Computed values

Q: What does LAK on r2SCAN+rVV10 geometries give for 2H-WS$_2$:Nb (P63/mmc, 12.5% W-site substitution, [Nb] = 2.3×10²¹ cm⁻³) (neutral dopants periodically arranged in the layered bulk, cell fixed to the undoped r2SCAN+rVV10 one, spin-orbit interaction omitted) (remark: not checked against measurements)?
A: The depth of E$_F$ below the valence-band edge for rigid undoped-host bands with the same hole count is 0.759 eV and the D(E$_F$) for rigid bands of the pure host at matched hole density is 9.1e+21 per eV per cm³.

Task: estimate the TASK on r2SCAN geometries result for bulk InAs (F-43m) in which 3.12% of the indium sites are occupied by magnesium (impurity density 5.6×10²⁰ cm⁻³) (ordered neutral dopants, r2SCAN+rVV10 lattice parameters of the pristine host, spin-orbit coupling neglected) (remark: not checked against measurements).
Answer: depth of E$_F$ below the valence-band edge for rigid undoped-host bands with the same hole count 0.188 eV and D(E$_F$) for rigid bands of the pure host at matched hole density 4.5e+21 per eV per cm³

Task: estimate the TASK on r2SCAN geometries result for GaN (hexagonal, P63mc) with 2.78% Mg occupancy on the Ga site (1.2×10²¹ cm⁻³) (periodic neutral impurities, r2SCAN lattice of the undoped host, spin-orbit coupling neglected) (remark: not checked against measurements).
Answer: distance of E$_F$ below the VB edge 0.139 eV and E$_{CBM}$ − E$_F$ 3.166 eV

Task: estimate the r²SCAN result for GaN (P63mc) with Mg on 2.08% of the Ga sites (9.2×10²⁰ cm⁻³) (periodic array of neutral dopants, at the undoped r2SCAN lattice, no spin-orbit coupling) (remark: not checked against measurements).
Answer: depth of E$_F$ below the valence-band edge for rigid undoped-host bands with the same hole count 0.133 eV and D(E$_F$) for rigid bands of the pure host at matched hole density 1.1e+22 per eV per cm³

Task: estimate the r²SCAN result for bulk InAs (F-43m) in which 3.7% of the arsenic sites are occupied by silicon (impurity density 6.6×10²⁰ cm⁻³) (ordered neutral dopants, r2SCAN+rVV10 lattice parameters of the pristine host, spin-orbit coupling neglected) (remark: not checked against measurements).
Answer: distance of E$_F$ below the VB edge 0.201 eV and E$_{CBM}$ − E$_F$ 0.319 eV

Task: estimate the LAK on r2SCAN geometries result for InAs (F-43m) at 6.25% Zn occupancy of the In site (1.1×10²¹ Zn atoms per cm³) (ordered neutral dopants, r2SCAN+rVV10 lattice parameters of the pristine host, spin-orbit coupling neglected) (remark: not checked against measurements).
Answer: depth of E$_F$ below the valence-band edge for rigid undoped-host bands with the same hole count 0.273 eV and D(E$_F$) for rigid bands of the pure host at matched hole density 6.5e+21 per eV per cm³

Q: What does TASK on r2SCAN geometries give for the 3C polytype of SiC (F-43m) with boron substituting for 3.7% of the silicon at a dopant density of 1.8×10²¹ cm⁻³ (periodic neutral impurities, r2SCAN lattice of the undoped host, spin-orbit coupling neglected) (remark: not checked against measurements)?
A: The distance of E$_F$ below the VB edge is 0.207 eV and the E$_{CBM}$ − E$_F$ is 2.159 eV.

Task: estimate the LAK on r2SCAN geometries result for Ga-doped Si (Fd-3m, 2.3×10²⁰ cm⁻³, 0.463 at.% substitutional Ga) (periodic neutral impurities, r2SCAN lattice of the undoped host, spin-orbit coupling neglected) (remark: not checked against measurements).
Answer: distance of E$_F$ below the VB edge 0.108 eV and E$_{CBM}$ − E$_F$ 1.203 eV

Task: estimate the HSE06 on r2SCAN geometries result for Ga-doped Si (Fd-3m, 7.7×10²⁰ cm⁻³, 1.56 at.% substitutional Ga) (periodic neutral impurities, r2SCAN lattice of the undoped host, spin-orbit coupling neglected) (remark: not checked against measurements).
Answer: depth of E$_F$ below the valence-band edge for rigid undoped-host bands with the same hole count 0.254 eV and D(E$_F$) for rigid bands of the pure host at matched hole density 4.7e+21 per eV per cm³

Task: estimate the LAK on r2SCAN+rVV10 geometries result for 2H-WSe2 (P63/mmc) with Ta on 12.5% of the W sites (2.0×10²¹ cm⁻³) (bulk layered crystal, periodic array of neutral dopants, at the undoped r2SCAN+rVV10 lattice, no spin-orbit coupling) (remark: not checked against measurements).
Answer: depth of E$_F$ below the valence-band edge for rigid undoped-host bands with the same hole count 0.466 eV and D(E$_F$) for rigid bands of the pure host at matched hole density 1.1e+22 per eV per cm³

Task: estimate the HSE06 on r2SCAN geometries result for the 4H polytype of SiC (P6₃mc) with gallium substituted for 2.78% of its silicon atoms (1.3×10²¹ dopants per cm³) (neutral dopants periodically arranged on hexagonal sites (4 C neighbors, symmetry 3m), undoped lattice constants from r2SCAN, SOC omitted) (remark: not checked against measurements; another form is close in energy, and other methods may prefer it).
Answer: depth of E$_F$ below the valence-band edge for rigid undoped-host bands with the same hole count 0.204 eV and D(E$_F$) for rigid bands of the pure host at matched hole density 9.9e+21 per eV per cm³

Task: estimate the LAK on r2SCAN geometries result for bulk SiGe (F-43m) in which 3.12% of the germanium sites are occupied by thallium (impurity density 7.3×10²⁰ cm⁻³) (atomically ordered alloy, neutral dopants on a regular lattice, r2SCAN cell of the dopant-free crystal, SOC off) (remark: not checked against measurements).
Answer: VBM position above E$_F$ in the charged, jellium-compensated undoped cell with the same hole count 0.289 eV

Q: What does r2SCAN on r2SCAN+rVV10 geometries give for As-doped 2H-MoSe$_2$ (P63/mmc) with 1.56% of Se sites substituted (5.0×10²⁰ cm⁻³) (neutral dopants periodically arranged in the layered bulk, cell fixed to the undoped r2SCAN+rVV10 one, spin-orbit interaction omitted) (remark: not checked against measurements; the sampled k-points may miss some valleys)?
A: The VBM position above E$_F$ in the charged, jellium-compensated undoped cell with the same hole count is 0.239 eV.

Q: What does HSE06 on r2SCAN+rVV10 geometries give for Ta-doped 2H-WSe$_2$ (P63/mmc) with 4.17% of W sites substituted (6.7×10²⁰ cm⁻³) (neutral dopants periodically arranged in the layered bulk, cell fixed to the undoped r2SCAN+rVV10 one, spin-orbit interaction omitted) (remark: not checked against measurements)?
A: The depth of E$_F$ below the valence-band edge for rigid undoped-host bands with the same hole count is 0.295 eV and the D(E$_F$) for rigid bands of the pure host at matched hole density is 5.2e+21 per eV per cm³.

Q: What does r²SCAN give for Al-doped 4H-SiC (P6₃mc, 1.56% of Si sites substituted, 7.6×10²⁰ cm⁻³) (neutral dopants periodically arranged on hexagonal sites (4 C neighbors, symmetry 3m), undoped lattice constants from r2SCAN, SOC omitted) (remark: not checked against measurements; another form is close in energy, and other methods may prefer it)?
A: The VBM position above E$_F$ in the charged, jellium-compensated undoped cell with the same hole count is 0.134 eV.

Task: estimate the TASK on r2SCAN geometries result for Al-doped Si$_3$Ge (P-4m2, 1.5×10²¹ cm⁻³, 4.17% of Si sites substituted) (ordered alloy, periodic array of neutral dopants, site beside 2 Si and 2 Ge, at the undoped r2SCAN lattice, site symmetry mm2, no spin-orbit coupling) (remark: not checked against measurements; another form is close in energy, and other methods may prefer it).
Answer: depth of E$_F$ below the valence-band edge for rigid undoped-host bands with the same hole count 0.479 eV and D(E$_F$) for rigid bands of the pure host at matched hole density 5.3e+21 per eV per cm³

Q: What does LAK on r2SCAN geometries give for SiGe (F-43m) at 6.25% Al occupancy of the Ge site (1.5×10²¹ Al atoms per cm³) (atomically ordered alloy, neutral dopants on a regular lattice, r2SCAN cell of the dopant-free crystal, SOC off) (remark: not checked against measurements)?
A: The distance of E$_F$ below the VB edge is 0.405 eV and the E$_{CBM}$ − E$_F$ is 1.441 eV.

Task: estimate the TASK on r2SCAN geometries result for bulk InP (F-43m) in which 1.56% of the phosphorus sites are occupied by carbon (impurity density 3.1×10²⁰ cm⁻³) (ordered neutral dopants, r2SCAN+rVV10 lattice parameters of the pristine host, spin-orbit coupling neglected) (remark: not checked against measurements).
Answer: distance of E$_F$ below the VB edge 0.113 eV and E$_{CBM}$ − E$_F$ 1.865 eV

Task: estimate the HSE06 on r2SCAN geometries result for InP (F-43m) at 6.25% Ge occupancy of the P site (1.2×10²¹ Ge atoms per cm³) (ordered neutral dopants, r2SCAN+rVV10 lattice parameters of the pristine host, spin-orbit coupling neglected) (remark: not checked against measurements).
Answer: distance of E$_F$ below the VB edge 0.227 eV and E$_{CBM}$ − E$_F$ 1.450 eV

Task: estimate the LAK on r2SCAN+rVV10 geometries result for 2H-WS2 (P63/mmc) with P on 1% of the S sites (3.7×10²⁰ cm⁻³) (bulk layered crystal, periodic array of neutral dopants, at the undoped r2SCAN+rVV10 lattice, no spin-orbit coupling) (remark: not checked against measurements).
Answer: depth of E$_F$ below the valence-band edge for rigid undoped-host bands with the same hole count 0.277 eV and D(E$_F$) for rigid bands of the pure host at matched hole density 2.1e+21 per eV per cm³

Q: What does r²SCAN give for bulk GaAs (F-43m) in which 3.7% of the gallium sites are occupied by zinc (impurity density 8.1×10²⁰ cm⁻³) (periodic neutral impurities, r2SCAN lattice of the undoped host, spin-orbit coupling neglected) (remark: not checked against measurements)?
A: The VBM position above E$_F$ in the charged, jellium-compensated undoped cell with the same hole count is 0.251 eV.

Task: estimate the LAK on r2SCAN geometries result for 4H-SiC (P63mc) with B on 0.781% of the Si sites (3.8×10²⁰ cm⁻³) (periodic array of neutral dopants, site beside 4 C (hexagonal), at the undoped r2SCAN lattice, site symmetry 3m, no spin-orbit coupling) (remark: not checked against measurements; another form is close in energy, and other methods may prefer it).
Answer: VBM position above E$_F$ in the charged, jellium-compensated undoped cell with the same hole count 0.087 eV

Q: What does LAK on r2SCAN geometries give for SiGe (F-43m) at 6.25% Tl occupancy of the Si site (1.5×10²¹ Tl atoms per cm³) (atomically ordered alloy, neutral dopants on a regular lattice, r2SCAN cell of the dopant-free crystal, SOC off) (remark: not checked against measurements)?
A: The depth of E$_F$ below the valence-band edge for rigid undoped-host bands with the same hole count is 0.442 eV and the D(E$_F$) for rigid bands of the pure host at matched hole density is 5.6e+21 per eV per cm³.

Task: estimate the r²SCAN result for InAs (F-43m) at 6.25% Si occupancy of the As site (1.1×10²¹ Si atoms per cm³) (ordered neutral dopants, r2SCAN+rVV10 lattice parameters of the pristine host, spin-orbit coupling neglected) (remark: not checked against measurements).
Answer: distance of E$_F$ below the VB edge 0.257 eV and E$_{CBM}$ − E$_F$ 0.421 eV

Task: estimate the r²SCAN result for SiGe (F-43m) with Al on 3.7% of the Si sites (8.7×10²⁰ cm⁻³) (ordered alloy, periodic array of neutral dopants, at the undoped r2SCAN lattice, no spin-orbit coupling) (remark: not checked against measurements).
Answer: distance of E$_F$ below the VB edge 0.317 eV and E$_{CBM}$ − E$_F$ 1.025 eV

Task: estimate the r²SCAN result for bulk InAs (F-43m) in which 3.7% of the indium sites are occupied by zinc (impurity density 6.6×10²⁰ cm⁻³) (ordered neutral dopants, r2SCAN+rVV10 lattice parameters of the pristine host, spin-orbit coupling neglected) (remark: not checked against measurements).
Answer: VBM position above E$_F$ in the charged, jellium-compensated undoped cell with the same hole count 0.203 eV

Q: What does LAK on r2SCAN geometries give for Ga-doped Ge (Fd-3m, 8.1×10²⁰ cm⁻³, 1.85 at.% substitutional Ga) (neutral dopants in a periodic supercell, undoped r2SCAN lattice parameters, without SOC, CBM taken at L) (remark: not checked against measurements)?
A: The VBM position above E$_F$ in the charged, jellium-compensated undoped cell with the same hole count is 0.357 eV.

Task: estimate the LAK on r2SCAN geometries result for Ga-doped Si (Fd-3m, 9.2×10²⁰ cm⁻³, 1.85 at.% substitutional Ga) (periodic neutral impurities, r2SCAN lattice of the undoped host, spin-orbit coupling neglected) (remark: not checked against measurements).
Answer: depth of E$_F$ below the valence-band edge for rigid undoped-host bands with the same hole count 0.283 eV and D(E$_F$) for rigid bands of the pure host at matched hole density 5.2e+21 per eV per cm³

Task: estimate the r²SCAN result for the 3C polytype of SiC (F-43m) with indium substituting for 6.25% of the silicon at a dopant density of 3.0×10²¹ cm⁻³ (periodic neutral impurities, r2SCAN lattice of the undoped host, spin-orbit coupling neglected) (remark: not checked against measurements).
Answer: VBM position above E$_F$ in the charged, jellium-compensated undoped cell with the same hole count 0.261 eV

Task: estimate the LAK on r2SCAN geometries result for Ge (Fd-3m) with Al on 1.85% of the Ge sites (8.1×10²⁰ cm⁻³) (periodic array of neutral dopants, at the undoped r2SCAN lattice, no spin-orbit coupling, conduction band edge taken at L) (remark: not checked against measurements).
Answer: distance of E$_F$ below the VB edge 0.347 eV and E$_{CBM}$ − E$_F$ 1.080 eV

Task: estimate the r2SCAN on r2SCAN+rVV10 geometries result for 2H-MoS2 (P63/mmc) with V on 4.17% of the Mo sites (7.7×10²⁰ cm⁻³) (bulk layered crystal, periodic array of neutral dopants, at the undoped r2SCAN+rVV10 lattice, no spin-orbit coupling) (remark: not checked against measurements).
Answer: depth of E$_F$ below the valence-band edge for rigid undoped-host bands with the same hole count 0.382 eV and D(E$_F$) for rigid bands of the pure host at matched hole density 3.4e+21 per eV per cm³

Task: estimate the LAK on r2SCAN+rVV10 geometries result for Ta-doped 2H-MoS$_2$ (P63/mmc) with 2% of Mo sites substituted (3.7×10²⁰ cm⁻³) (neutral dopants periodically arranged in the layered bulk, cell fixed to the undoped r2SCAN+rVV10 one, spin-orbit interaction omitted) (remark: not checked against measurements).
Answer: distance of E$_F$ below the VB edge 0.223 eV and E$_{CBM}$ − E$_F$ 1.277 eV